First-principles data

non-crystalline Ga₂O₃, O atom (bonded to 3 Ga; 3.02 Å from the defect) at interstitial H (charge -1; as H on metal; nearest metals Ga at 1.5 Å, Ga at 2.7 Å, Ga at 2.9 Å, Ga at 3.1 Å and Ga at 3.4 Å) by HSE06 on r2SCAN geometries (remark: such values missed their lab check; a learned potential made the glass; usually not the lowest form at this charge) => ¹⁷O quadrupole coupling C_Q (eQV_zz/h) 5.25 MHz